At the HSE06 level, Rb2NaU2O7 [Cmcm] shows a computed band-gap energy of 2.76 eV. At the r2SCAN+rVV10 level, Li2Pb3ThTe6 [C2/m, monoclinic] shows an average Li Bader charge of 0.91 e, an average Pb Bader charge of 0.80 e, an average Th Bader charge of 2.02 e and an average Te Bader charge of -1.04 e. At the r2SCAN level, Sc3RuCu2 [Cmmm] shows a Sc–Ru nearest-neighbor distance of 2.75 Å and a Sc–Cu nearest-neighbor distance of 2.78 Å. At the r2SCAN level, Mg2Cu2In [C2/m, monoclinic] shows an elastic stiffness constant C44 of 43.2 GPa, an elastic stiffness constant C55 of 33.1 GPa, an elastic stiffness constant C66 of 34.8 GPa, an elastic stiffness constant C15 of -1.3 GPa, an elastic stiffness constant C25 of -19.2 GPa and an elastic stiffness constant C35 of -14.1 GPa.